| Formula | Space group | Case | Functional | Mean surface energy γ [J m-2] | Average isotropic surface stress (positive = tensile) [N/m] |
|---|---|---|---|---|---|
| (0 0 1) monoclinic Ni5Pt surface | C2/m, no. 12 | top layer 3 Ni, then Ni2Pt and, on the other side, top layer Ni2Pt, then 3 Ni | r2SCAN meta-GGA | 1.97 | 2.2 |